* Hf-Sc-Rh-In compound Hf$_{3}$Sc$_{3}$Rh$_{4}$In$_{6}$ in Amm2, orthorhombic: DFT-PBEsol (remark: doubtful) Hf$_{3}$Rh$_{2}$In$_{3}$–Sc$_{3}$Rh$_{2}$In$_{3}$ mixing energy (P$\bar{6}$2m endmembers as reference) -2.888 meV/atom